1. CF₃ adsorbed on the Rh(111) surface: rev-vdW-DF2 minimum adsorbate–surface C–Rh distance 2.04 Å, adsorbate F–C bond length 1.37 Å